Calculated properties

Compound & Space group & System & Method & Remark & Result & lab value \\
\hline
CrRuFeAl & F-43m & - & MACE-MPA-0 (machine-learned potential) & - & formation energy from the elements -0.22 eV atom⁻¹ & - \\
KHBr2 & R-3m & - & BEEF-vdW & - & volume per atom 38.1 Å³ per atom & - \\
Si$_2$Se$_3$ & P$\bar{3}$1m & lattice fixed to that of Si$_2$Te$_3$ & r²SCAN+rVV10 & - & mean nearest-neighbor separation 2.406 Å; avg. NN distance at the Se site (3 neighbors) 2.631 Å & - \\
Au2CuSn & Fm-3m & - & AM05 & - & volume per atom 17.4 Å³ per atom & - \\
CuLi$_2$IrH$_6$ & P$\bar{3}$m1 & lattice fixed to that of NaLi$_2$IrH$_6$ & DFT (LDA) & - & theoretical lowest direct bandgap 1.985 eV & - \\
Ca$_2$ZnGe & Fm$\bar{3}$m & - & DFT-PBEsol & without LO-TO splitting & top zone-centre optical mode 194 cm-1 & - \\
Sn$_2$PtS$_3$Se$_3$ & P3m1 & under an applied pressure of 3 GPa & r²SCAN+D3(BJ) & - & volume per atom 21.3 Å³ per atom & - \\
Si (silicon) & C2/m & +3.6% (010) biaxial strain & DFT-PBEsol & without LO-TO splitting & top zone-centre optical mode 496 cm-1 & unstrained Si (Fd-3m): highest zone-centre phonon 520 cm⁻¹ (Raman scattering) \\
CsKMgPb & P2$_1$/m & - & DFT-PBEsol & - & volume per atom 42.7 Å³ per atom & - \\
Cd$_6$Zn$_2$Se$_5$Te$_3$ & P3m1 & [0001], [1$\bar{1}$00] shear strain component = +1.5% & DFT-HSE06 & - & theoretical lowest direct bandgap 0.919 eV; E$_{strain}$ -0.185 meV per atom; shearing stress 0.216 GPa & - \\
Ba$_2$IrRuIn$_4$ & Amm2 & - & PET-OMat-S (machine-learned potential) & - & G$_{Hill}$ 20.45 GPa; isotropic Young's modulus in the Voigt–Reuss–Hill (VRH) scheme 53.40 GPa; ν$_H$ 0.306; longitudinal wave velocity of the polycrystalline aggregate 3.060 km s⁻¹; polycrystalline shear wave velocity 1.619 km s⁻¹; Debye characteristic temperature from elastic data 178.9 K & - \\
antiperovskite Ca$_3$SnO & Pm$\bar{3}$m & - & DFT-HSE06 & - & formation energy from the elements -1.68 eV atom⁻¹ & - \\
AuPd$_3$ & Cmmm & - & DFT-HSE06 & doubtful: it relaxed to a cell whose proportions differ from the given one's by over 8% & D(E) averaged from about 0.2 eV below to about 0.2 eV above E$_F$ 0.936 states/eV per atom; mean carrier speed at the Fermi energy 3.547 10⁵ m/s & - \\
MnAuNiAl & Pmmm & - & DFT-r2SCAN & not the ground state; doubtful: it relaxed to a cell whose proportions differ from the given one's by over 8% & volume per atom 14.1 Å³ per atom & - \\
CaCuAuSn$_2$ & P2/c & - & DFT-r2SCAN & - & theoretical electronic band gap 0.00 eV & - \\
Ba$_2$BiH & P4/nmm & - & PET-OMat-S (machine-learned potential) & - & bulk modulus B$_0$ 27 GPa & - \\
Co$_2$FeAl$_4$ & I4mm & - & DFT-r2SCAN & - & volumetric mass density 5.125 g/cm3; mean nearest-neighbor separation 2.488 Å; unit cell dimension a 2.771 Å; c-axis length 23.77 Å; avg. NN distance at the Fe site (12 neighbors) 2.582 Å & - \\
Tl2PdF3Cl & Amm2 & - & DFT-PBEsol & - & bulk modulus B$_0$ 24 GPa & - \\
Au$_2$In$_2$Bi & P3m1 & lattice fixed to that of Au$_2$In$_2$Sb & DFT-PBEsol & - & D(E) averaged from about 0.2 eV below to about 0.2 eV above E$_F$ 0.416 states/eV per atom & - \\
CrMoCN & P3m1 & - & DFT-PBEsol & - & volume per atom 9.0 Å³ per atom & - \\
Sn$_6$S$_5$ & C2/m & +1.6% uniaxial deformation along [001], cell otherwise fixed & DFT-r2SCAN & - & theoretical electronic band gap 0.00 eV & - \\
SnC (tin carbide) & P6$_3$mc & uniaxial [11$\bar{2}$0] strain of +0.8% & DFT-r2SCAN & - & hole effective mass m$_h$* harmonically averaged over directions 0.235 m_0; E$_{strain}$ 0.731 meV per atom; σ (uniaxial, tension positive) 1.911 GPa & - \\
Cu$_5$Ir & Cmmm & - & PET-OMat-S (machine-learned potential) & - & bulk modulus B$_0$ 171 GPa & - \\
Au2CdSiTe4 & I-42m & - & DFT-HSE06 & - & formation energy from the elements -0.20 eV atom⁻¹ & - \\
Mg$_2$AsBiO$_6$ & R3 & - & DFT-PBEsol & - & formation energy from the elements -1.90 eV atom⁻¹ & - \\
CaCoNi$_2$Ga$_4$ & R$\bar{3}$m & -1.5% (10$\bar{1}$0) biaxial strain & MACE-MPA-0 (machine-learned potential) & - & volume per atom 15.7 Å³ per atom & - \\
Cd4S2SeTe & P-4m2 & - & DFT-HSE06 & - & effective mass of electrons 0.13 m_0 & - \\
Sc3Zn4Si2 & P-62m & - & PET-OMAD-S (machine-learned potential) & - & volume per atom 16.1 Å³ per atom & - \\
ZrTi$_3$Te$_8$ & R$\bar{3}$m & - & r²SCAN+D3(BJ) & - & bulk modulus B$_0$ 28 GPa & - \\
Hf2WAl2Ga & C2/m & - & HISS+SOC & - & theoretical electronic band gap 0.00 eV & - \\
Au$_4$Li$_4$Ge & I4/mmm & - & MACE-MPA-0 (machine-learned potential) & - & volume per atom 17.1 Å³ per atom & - \\
In$_3$BN$_2$P$_2$ & P3m1 & under an applied pressure of 3 GPa & PET-OMAD-S (machine-learned potential) & - & volume per atom 16.3 Å³ per atom & - \\